First-principles data

With r²SCAN + spin-orbit coupling, we obtain for NbFe2Ni in No. 123 a μ_orb of Nb (spins ∥ c) of -0.007 μB, a μ_orb of Fe (spins ∥ c) of 0.050 μB, a μ_orb of Ni (spins ∥ c) of 0.013 μB and a μ_orb of Fe (spins ∥ a) of 0.044 μB.
Calculations on CuCr3O8 in C2/m with HSE06 yield a calculated bandgap energy of 0.70 eV.